Calculated properties

the reactant complex of the gas-phase ligand exchange BCl3 + Si(CH3)3(N(CH3)2) → BCl2N(CH3)2 + SiCl(CH3)3, singlet
functional: ωB97X-D3(BJ)
B-Cl distance (bond that the reaction breaks): 1.84 Å
B-Cl Mayer bond order (bond that the reaction breaks): 1.10
Si-N distance (bond that the reaction breaks): 1.88 Å
Si-N Mayer bond order (bond that the reaction breaks): 0.75
B-N distance (bond that the reaction forms): 1.63 Å
B-N Mayer bond order (bond that the reaction forms): 0.81

pre-reaction complex of the gas-phase ligand exchange RhH₂Cl + BH₃ → RhH₃ + BH₂Cl, singlet state
functional: ωB97X-D3(BJ)
B-Cl distance (bond that the reaction forms): 4.09 Å
B-Cl Mayer bond order (bond that the reaction forms): 0.05

gas-phase BCl₂CH₃ + Al(CH₃)₃ ligand-exchange product complex before dissociation into BCl(CH₃)₂ and Al(CH₃)₂Cl, singlet state
functional: ωB97X-D3(BJ)
B-Cl distance (bond that the reaction breaks): 2.03 Å
B-Cl Mayer bond order (bond that the reaction breaks): 0.69
Al-C distance (bond that the reaction breaks): 3.86 Å
Al-C Mayer bond order (bond that the reaction breaks): 0.00
B-C distance (bond that the reaction forms): 1.58 Å
B-C Mayer bond order (bond that the reaction forms): 1.27